When Al$_{2}$SnO$_{5}$ (space group Pnnm, #58) is calculated with DFT (r2SCAN), the formation energy per atom is -2.5 eV/atom.